With PBEsol, with HSE06's band energies, we obtain for RbBiS2 [R-3m] a hole momentum relaxation time of 4 fs, a mobility of holes along the most favourable axis, computed using full matrix elements of 6 cm²/(V s), a valence-band DOS mass m*_DOS based on HSE06 band energies of 9.39 m0, a c-axis hole mobility (tetragonal, trigonal or hexagonal crystal) of 2 cm²/(V s), a p-type Seebeck coefficient magnitude predicted by that model for 10¹⁸ carriers/cm³ of 730 uV/K and a p-type weighted mobility of 140 cm²/(V s).
Calculations on antifluorite potassium selenide with PBEsol, with HSE06's band energies yield a hole momentum relaxation time of 1 fs, a mobility of holes along the most favourable axis, computed using full matrix elements of 0 cm²/(V s), a valence-band DOS mass m*_DOS based on HSE06 band energies of 16.03 m0, a p-type Seebeck coefficient magnitude predicted by that model for 10¹⁸ carriers/cm³ of 770 uV/K, a p-type weighted mobility μ_p(m_d*/m_0)^(3/2) of 11 cm²/(V s) and a proportion of the resistance to hole transport caused by acoustic modes of 5 %.